Computed values

Ba₂As₂S₅ in Pca2₁, #29, (100) surface plane, top layer S (out of AsS), then As (out of AsS) and S by r2SCAN+rVV10 -> filled surface-state level above Ev 0.33 eV, direction-averaged surface stress (tensile positive) -0.1 N/m
TaGa₃Sr₃Si₂O₁₄ in P321, #150, (101̄0) surface plane, top layer O, then Sr by DFT-r2SCAN -> filled surface-state level above Ev 1.13 eV, direction-averaged surface stress (tensile positive) -0.8 N/m
DyP₅ in P2₁/m, #11, (102̄) surface plane, top layer half a layer of P, then DyP₂ by DFT-r2SCAN (remark: 4f levels left out) -> filled surface-state level above Ev 0.27 eV, direction-averaged surface stress (tensile positive) 0.2 N/m
SrAg2NiF6 in P21/c, (10-1) surface, ending in F over F, F and Ag by r2SCAN+U -> filled surface-state level above Ev 0.14 eV, direction-averaged surface stress (tensile positive) 0.9 N/m